DFT results

Within r2SCAN, In₂MnMgF₆ (space group Fm3̄m, cubic) (remark: without LO-TO splitting) is found to have a highest zone-center phonon of 464 cm⁻¹. Within r2SCAN, cadmium silicon phosphide (space group I4̄2d, tetragonal) (at 0.5 GPa) is found to have a change in volume of -0.575 %.